DFT results

According to DFT (r2SCAN), skutterudite rhodium triphosphide has a total magnetic moment per atom of 0.00 Bohr magnetons per atom.